{"compound": "CaCuP2O7", "space_group": "No. 14", "method": "r²SCAN+rVV10", "cohesive energy [eV per atom]": 5.50}
{"compound": "YAG (Y3Al5O12)", "space_group": "Ia-3d", "method": "DFT (r2SCAN)", "cohesive energy [eV per atom]": 6.80}
{"compound": "grossular (Ca3Al2Si3O12)", "method": "DFT (r2SCAN)", "cohesive energy [eV per atom]": 6.39}
{"compound": "rock-salt lanthanum phosphide", "space_group": "No. 225", "method": "r²SCAN+rVV10", "cohesive energy [eV per atom]": 5.71, "experimental value": "cohesive energy 1050 kJ/mol (heats of formation)"}
{"compound": "Cu2SnS3", "space_group": "Cc", "method": "r²SCAN+rVV10", "cohesive energy [eV per atom]": 3.92}
{"compound": "LiClO4 (lithium perchlorate)", "space_group": "No. 62", "method": "DFT (r2SCAN)", "cohesive energy [eV per atom]": 2.97}